crystal; space group; case; functional; remark; result
C5SiTa6; -; film, in (100) orientation,, ~10 Å thick ({110} of the parent cubic lattice), outermost Ta replaced by Nb; PBEsol; -; average DOS within approximately ±0.2 eV of the Fermi level 0.411 states/eV per atom
WC-type AsTa; -; (11-20) slab, 11.8 Å slab; MS2; -; average DOS within approximately ±0.2 eV of the Fermi level 0.373 states/eV per atom
NW; -; film, in (10-10) orientation,, slab thickness of about 8 Å; r²SCAN; -; average DOS within approximately ±0.2 eV of the Fermi level 0.469 states/eV per atom
C54 Si2Ti; -; (001) slab, 12.7 Å slab; PBEsol; -; average DOS within approximately ±0.2 eV of the Fermi level 0.562 states/eV per atom
hexagonal Ag2CoSn2; P-6m2, no. 187; -; PBE; -; average DOS within approximately ±0.2 eV of the Fermi level 0.411 states/eV per atom
trigonal AuCuSn2; P-3m1, no. 164; (10-10) slab, 14.7 Å slab; RPBE; doubtful; average DOS within approximately ±0.2 eV of the Fermi level 0.433 states/eV per atom
Cu; -; (111) slab, 16.8 Å slab; RPBE; -; average DOS within approximately ±0.2 eV of the Fermi level 0.319 states/eV per atom
AuSn4; -; film, in (001) orientation,, roughly 10 Å in thickness, outermost Sn sites occupied by Sb; PBEsol; doubtful; average DOS within approximately ±0.2 eV of the Fermi level 0.338 states/eV per atom
1T-Se2Ti; P-3m1, no. 164; -; LDA; -; "average DOS within approximately ±0.2 eV of the Fermi level 0.314 states/eV per atom; mean magnitude of the group velocity on the Fermi surface 4.414 10⁵ m/s"
tetragonal FeRuScTa; P4mm, no. 99; (110) slab, 6.6 Å slab; PBEsol; -; "average DOS within approximately ±0.2 eV of the Fermi level 0.985 states/eV per atom; spin polarization P close to the Fermi level -30.07 %; maximum local spin moment 1.070 μB"
Ir2Cu; I4/mcm; (101) surface, 7.1 Å film; PW91; -; average DOS within approximately ±0.2 eV of the Fermi level 1.089 states/eV per atom
rhombohedral Ag3Al4; R3m, no. 160; -; PBE; -; average DOS within approximately ±0.2 eV of the Fermi level 0.304 states/eV per atom
C40 Si2V; -; (0001) slab, 8.4 Å slab; PBEsol; -; "average DOS within approximately ±0.2 eV of the Fermi level 0.670 states/eV per atom; spin polarization P close to the Fermi level -5.11 %; maximum local spin moment 0.834 μB"
tetragonal Co5Ge2Si3; P4/mmm, no. 123; -; PBEsol; -; "average DOS within approximately ±0.2 eV of the Fermi level 0.626 states/eV per atom; spin polarization P close to the Fermi level -25.58 %; maximum local spin moment 0.560 μB"
L12 Ga3Lu; -; (111) slab, 9.6 Å slab; r²SCAN+rVV10; doubtful; average DOS within approximately ±0.2 eV of the Fermi level 0.384 states/eV per atom
2H-Ag; -; (0001) slab, 11.7 Å slab; PBE+D3(BJ); doubtful; average DOS within approximately ±0.2 eV of the Fermi level 0.287 states/eV per atom